Computed values

crystal  system  theory  remark  valence-band-edge shift from the wurtzite phase, referenced to the anions [eV]  conduction band minimum relative to that of the wurtzite phase, anion-aligned [eV]
Be/Zr co-doped rocksalt GaN with 25% Be and 25% Zr on the cation sites  stress-free, one quasi-random Ga24Be12Zr12N48 cell  HSE06 on r2SCAN+rVV10 geometries  not checked against measurements  -0.07  -0.26